Q: What does N12-SX give for hexagonal W3Se2Te4 (P-6m2)?
A: The calculated E_gap is 0.68 eV.

Q: What does r²SCAN+SOC give for monoclinic Y3ScGeBiSe2 (Pm) (on the lattice of Y3ScGeBiTe2)?
A: The calculated E_gap is 0.00 eV.

Task: estimate the r²SCAN+rVV10 result for tetragonal Cs2PtF5 (P4/mmm).
Answer: calculated E_gap 0.00 eV

Task: estimate the GW (G0W0@HSE06) result for tetragonal La4Cu4O4SSe3 (P4mm).
Answer: calculated E_gap 2.83 eV

Q: What does HISS give for monoclinic Cr3Nb7 (C2/m)?
A: The calculated E_gap is 0.00 eV.

Task: estimate the HSE06 hybrid DFT result for trigonal Pb3TaTi2O9 (P-3m1).
Answer: calculated E_gap 0.00 eV

Task: estimate the HISS result for cubic MnFeRhGe (F-43m) (-2.4% biaxial strain in the (111) plane).
Answer: calculated E_gap 0.00 eV

Task: estimate the HSE06 hybrid DFT result for Ti3V2C3N2 (I4/mmm).
Answer: calculated E_gap 0.00 eV

Q: What does HSE06 hybrid DFT give for CsKCa2As2 (P4mm)?
A: The calculated E_gap is 1.86 eV.

Q: What does HSEsol give for alpha-TeVO4 (+1% biaxial strain in the (100) plane)?
A: The calculated E_gap is 2.43 eV.

Q: What does r2SCAN meta-GGA give for rhombohedral Mg4Ge3Se5Te2 (R3m) (-1% biaxial strain in the (0001) plane)?
A: The calculated E_gap is 0.70 eV.

Task: estimate the HSE06 hybrid DFT result for monoclinic BiSbSe3 (Cc).
Answer: calculated E_gap 0.65 eV

Q: What does GW (G0W0@HSE06) give for tetragonal FeO4 (I-42m) (on the lattice of RuO4)?
A: The calculated E_gap is 4.48 eV.

Q: What does HSE06 hybrid DFT give for tetragonal K3AlF6 (I4/m)?
A: The calculated E_gap is 8.70 eV.

Task: estimate the DFT (PBEsol) result for MnIr2Sn4 (R-3m) (remark: not the ground state).
Answer: calculated E_gap 0.00 eV

Task: estimate the HSE06 hybrid DFT result for orthorhombic RuF2Cl2 (Cmmm) (remark: not the ground state).
Answer: calculated E_gap 2.40 eV

Q: What does r2SCAN meta-GGA give for hexagonal LiICl2 (P63/mmc)?
A: The calculated E_gap is 1.04 eV.

Task: estimate the optB88-vdW result for triclinic Ag2Zn2AlGaS6 (P1).
Answer: calculated E_gap 0.95 eV

Q: What does HSE06 hybrid DFT give for rhombohedral LaYO3 (R-3)?
A: The calculated E_gap is 5.55 eV.

Task: estimate the HSE12s result for rhombohedral IrCu5 (R32) (-1.5% biaxial strain in the (10-10) plane).
Answer: calculated E_gap 0.00 eV

Task: estimate the DFT-LDA result for rhombohedral HfV2C2 (R-3m).
Answer: calculated E_gap 0.00 eV

Q: What does DFT (PBEsol) give for Pd2Pb (P63/mmc) (-2% biaxial strain in the (0001) plane)?
A: The calculated E_gap is 0.00 eV.

Q: What does evGW0@r²SCAN give for tetragonal Al4AsSb3 (I-42m)?
A: The calculated E_gap is 1.81 eV.

Q: What does HSE06 hybrid DFT give for B2 MgO (at 12 GPa)?
A: The calculated E_gap is 4.96 eV.
When MgO (Fm-3m) at ambient pressure is measured, the band gap is 7.83 eV.

Task: estimate the LAK result for monoclinic Ta2Nb2CN3 (Cm) (-1% uniaxial strain along [100]).
Answer: calculated E_gap 0.00 eV

Task: estimate the HSE06+D3 result for monoclinic C6N6O3 (P21) (at 2 GPa).
Answer: calculated E_gap 3.74 eV

Task: estimate the HSE06 hybrid DFT result for monoclinic Hg8Te3Se5 (Cm).
Answer: calculated E_gap 0.43 eV

Q: What does evGW0@r²SCAN give for orthorhombic B4BiAsSb2 (Amm2) (-0.8% biaxial strain in the (001) plane)?
A: The calculated E_gap is 0.92 eV.

Q: What does TASK give for monoclinic Pt3AgNi4 (P2/m)?
A: The calculated E_gap is 0.00 eV.

Q: What does HSE06 hybrid DFT give for monoclinic Fe3Ir5 (P2/m)?
A: The calculated E_gap is 0.00 eV.

Task: estimate the HSE06 hybrid DFT result for orthorhombic Hf3GaN2 (Immm).
Answer: calculated E_gap 0.00 eV

Q: What does HSE06 hybrid DFT give for trigonal Ti3AsO2 (P-3m1)?
A: The calculated E_gap is 0.00 eV.